Calculated properties

formula & system & theory & remark & result \\
\hline
interstitial H in amorphous In-Zn oxide (In:Zn = 1:1) & 162-atom sample no. 2, Fermi level at the conduction band minimum, against ½H2 & HISS & a learned potential made the glass; not checked against measurements & formation energy at the most stable site (charge -1, as a hydroxyl beside two trapped electrons) -0.18 eV \\
H interstitial in an amorphous In-Si mixed oxide (In:Si = 14:1 by moles of metal) & 152-atom model no. 4, E$_{F}$ = E$_{CBM}$, chemical potential from ½H$_{2}$ & DD-PBE0 & a learned potential made the glass; not checked against measurements & formation energy at the most stable site (charge +1) -1.03 eV; formation energy at the most stable site (charge -1, counting only the hydride at -1) 1.21 eV \\
interstitial H in amorphous In-Ga oxide (In:Ga = 2:1) & 180-atom sample no. 5, Fermi level at the conduction band minimum, against ½H2 & HSE06 & a learned potential made the glass; not checked against measurements & formation energy at the most stable site (charge -1, as a hydroxyl beside two trapped electrons) 0.45 eV \\
H interstitial in an amorphous In-Sn mixed oxide (In:Sn = 5:1 by moles of metal) & 155-atom model no. 1, E$_{F}$ = E$_{CBM}$, chemical potential from ½H$_{2}$ & HSE06 (relaxed in HSE06) & a learned potential made the glass; not checked against measurements; includes a lasting rearrangement of the glass & formation energy at the most stable site (charge -1, as a hydroxyl beside two trapped electrons) 0.58 eV \\
H interstitial in an amorphous In-Si mixed oxide (In:Si = 5:1 by moles of metal) & 155-atom model no. 4, E$_{F}$ = E$_{CBM}$, chemical potential from ½H$_{2}$ & HSE06 (relaxed in HSE06) & a learned potential made the glass; not checked against measurements & formation energy at the most stable site (charge +1) -1.24 eV; formation energy at the most stable site (charge -1, counting only the hydride at -1) 0.79 eV \\